Simulation summary

Calculations on RbNbO3 (Pm-3m) with PBEsol yield a K0 of 188 GPa.